| Crystal | Symmetry | Functional | Bulk modulus [GPa] |
|---|---|---|---|
| orthorhombic ZnBeO2 | Pna21, no. 33 | DFT (r2SCAN) | 181 |
| orthorhombic Nb2Ni3Se8 | Pbam, no. 55 | DFT (r2SCAN) | 31 |
| Al4Se3S2 | C2/m | r2SCAN+rVV10 | 67 |
| Ba3Ga4O9 | P-1 | DFT (r2SCAN) | 77 |
| beta-NaFeO2-type magnesium tin nitride | - | DFT (r2SCAN) | 133 |
| rhombohedral Y2PS | R-3m, no. 166 | DFT (r2SCAN) | 92 |
| Ca5ScO6 | C2/m | DFT (r2SCAN) | 127 |
| orthorhombic Sc6Fe2Cd | Immm, no. 71 | DFT (r2SCAN) | 65 |
| ruarsite (RuAsS) | P21/c | DFT (r2SCAN) | 166 |
| cubic La3CuCl3 | Pm-3m, no. 221 | r2SCAN+rVV10 | 52 |
| tetragonal HfCuGeAs | P4/nmm, no. 129 | DFT (r2SCAN) | 130 |
| monoclinic Pr5Ir2O12 | C2/m, no. 12 | DFT (r2SCAN) | 149 |
| NiCu3 | Pm-3m | DFT (r2SCAN) | 179 |
| orthorhombic Ce2NiPtSn2 | Pmc21, no. 26 | DFT (r2SCAN) | 86 |
| tetragonal TmCuMo2O8 | I-4, no. 82 | DFT (r2SCAN) | 104 |
| triclinic barium pyrovanadate | P-1, no. 2 | r2SCAN+U | 47 |